Simulation summary

According to r²SCAN, an In atom (bonded to 6 O; 3.16 Å from the defect) at an O vacancy holding two H (charge +2; as one H on metal and a hydroxyl; the missing O was bonded to 3 In and 1 Zn; nearest metals In at 2.0 Å, In at 2.3 Å, In at 2.4 Å, Zn at 2.4 Å and Zn at 3.0 Å) in amorphous InGaZnO4 (remark: such values missed their lab check, which had only other elements; a learned potential made the glass) has a QCC C_Q for In-115 of -140 MHz and a quadrupolar asymmetry of 0.68.